First-principles data

formula; system; functional; remark; ²⁷Al CQ [MHz]; local spin population from Voronoi analysis [electrons]
theta-Al2O3; Al vacancy paired with an O vacancy, charge -2, spin 1/2, on the Al site with 4 O at a mean 1.77 Å and the O site with 3 Al at a mean 1.83 Å, about Cs symmetry, nucleus: Al with 6 O at 1.84 to 1.96 Å, part of the defect, 4.75 Å from the atom with the most spin; PBEsol on HSE06 geometries; -; 5.19; 0.000
Al1 N1; As incorporated on the Al sublattice, charge +1, spin 1/2, about Cs symmetry, nucleus: Al with 4 N at 1.87 to 1.91 Å, 1.91 Å from the atom with the most spin; PBEsol on HSE06 geometries; this charge is never the stable one; 4.30; 0.006